Calculated properties

Ga2PCl in P-6m2
functional: rev-vdW-DF2
hole mass (harmonic mean over directions): 1.006 m_e

MgZn2O3 in Cmc21, applied [010]–[100] shear of +4.5%
functional: LDA+U
hole mass (harmonic mean over directions): 0.899 m_e

ordered WSe0.5Te1.5 in P3m1
functional: rev-vdW-DF2
hole mass (harmonic mean over directions): 1.318 m_e

alpha-Ga2O3 in R-3c
functional: DFT (PBEsol)
hole mass (harmonic mean over directions): 1.364 m_e

rhombohedral Al4C3 in R-3m, biaxial ε_∥ = -1.5%, (0001) plane
functional: DFT (PBEsol)
hole mass (harmonic mean over directions): 0.758 m_e
energy relative to the unstrained cell: 7.326 meV/atom
mean in-plane stress, positive in tension: -7.002 GPa

β-Si3N4, biaxial ε_∥ = +1%, (10-10) plane
functional: GFN1-xTB (tight binding)
hole mass (harmonic mean over directions): 1.694 m_e
energy relative to the unstrained cell: 2.417 meV/atom
mean in-plane stress, positive in tension: 3.386 GPa

ordered W0.25Mo0.75Se2 in Pmm2, applied [100]–[010] shear of +3.6%
functional: DFT (PBE)
hole mass (harmonic mean over directions): 0.856 m_e

CdMgTe2 in P3m1
functional: revPBE
hole mass (harmonic mean over directions): 0.333 m_e

ordered Mg0.5Zn0.5O in C2/m, -3.6% strain applied along the [100] axis
functional: DFT (PBEsol)
remark: doubtful
hole mass (harmonic mean over directions): 0.926 m_e

Bi2ZrWO8 in C2, -2.4% biaxial strain in the (010) plane
functional: DFT (PBEsol)
hole mass (harmonic mean over directions): 0.622 m_e
energy relative to the unstrained cell: 14.24 meV/atom
mean in-plane stress, positive in tension: -7.067 GPa

Ga2AlN3 in P3m1, -2.4% strain applied along the [11-20] axis
functional: DFT-LDA
hole mass (harmonic mean over directions): 0.629 m_e
energy relative to the unstrained cell: 6.353 meV/atom
uniaxial stress, positive in tension: -7.891 GPa

ZrTe2O8 in P-3m1
functional: PBE+D3(BJ)
remark: doubtful
hole mass (harmonic mean over directions): 3.649 m_e

Sn2SiGeO8 in Cmmm, under 4 GPa pressure
functional: r2SCAN meta-GGA
hole mass (harmonic mean over directions): 1.381 m_e

SnSi2C3 in P63mc
functional: DFT (PBEsol)
hole mass (harmonic mean over directions): 0.563 m_e
shear modulus (Hill average): 133.7 GPa
Young's modulus (Hill average): 322.9 GPa
elastic constant C11: 376.1 GPa
elastic constant C12: 99.50 GPa

Pb2HfTiO6 in P4mm
functional: DFT (PBE)
hole mass (harmonic mean over directions): 0.540 m_e

Cd4S2SeTe in Cm, biaxial ε_∥ = -2%, (001) plane
functional: DFT (PBEsol)
hole mass (harmonic mean over directions): 0.193 m_e
energy relative to the unstrained cell: 4.959 meV/atom
mean in-plane stress, positive in tension: -1.375 GPa

elpasolite Rb2KScF6 in Fm-3m
functional: r2SCAN meta-GGA
remark: doubtful
hole mass (harmonic mean over directions): 5.775 m_e

AlSc6InN8 in C2/m
functional: DFT (PBEsol)
hole mass (harmonic mean over directions): 0.350 m_e

SiSSe in P3m1
functional: PBE+D3(BJ)
hole mass (harmonic mean over directions): 0.539 m_e
shear modulus (Hill average): 31.70 GPa
Young's modulus (Hill average): 76.92 GPa
elastic constant C11: 182.7 GPa
elastic constant C12: 41.19 GPa

YScAlN3 in Imm2, +3.6% strain applied along the [001] axis
functional: r2SCAN meta-GGA
hole mass (harmonic mean over directions): 0.409 m_e
energy relative to the unstrained cell: 16.10 meV/atom
uniaxial stress, positive in tension: 12.11 GPa

HfZrO4 in P-4m2, -0.8% biaxial strain in the (001) plane
functional: DFT (PBE)
remark: doubtful
hole mass (harmonic mean over directions): 1.259 m_e

MgCd2Zn2S5 in R3m, under 4 GPa pressure
functional: WC
hole mass (harmonic mean over directions): 0.464 m_e

SnSi2O6 in C2, under 6 GPa pressure
functional: DFT (PBE)
hole mass (harmonic mean over directions): 2.774 m_e

CdCl2 in Ibam
functional: DFT (PBEsol)
hole mass (harmonic mean over directions): 1.132 m_e

Sc2In2AlN5 in R3m, biaxial ε_∥ = +0.8%, (0001) plane
functional: DFT (PBEsol)
hole mass (harmonic mean over directions): 0.613 m_e
energy relative to the unstrained cell: 1.912 meV/atom
mean in-plane stress, positive in tension: 3.628 GPa

Si2As3PO14 in P1
functional: GLLB-SC
hole mass (harmonic mean over directions): 2.696 m_e

ordered Ga0.5Al0.5P in R3m, under 6 GPa pressure
functional: r2SCAN meta-GGA
hole mass (harmonic mean over directions): 0.294 m_e

HfSn3O8 in C222, at the lattice parameters of HfTi3O8
functional: mBJ
hole mass (harmonic mean over directions): 2.507 m_e

Ca2SrP2O8 in R-3m
functional: PBEsol+D3(BJ)
remark: doubtful
hole mass (harmonic mean over directions): 1.504 m_e

LuScTa2Se8 in Cm, +1.5% biaxial strain in the (010) plane
functional: DFT (PBE)
remark: doubtful
hole mass (harmonic mean over directions): 1.295 m_e

monoclinic LiYO2 in P21/c, (001) biaxial strain, ε_∥ = +2.4%, ε_⊥ = 0
functional: GLLB-SC
remark: doubtful
hole mass (harmonic mean over directions): 1.682 m_e

In2Al2P3As in R3m
functional: RPBE
hole mass (harmonic mean over directions): 0.233 m_e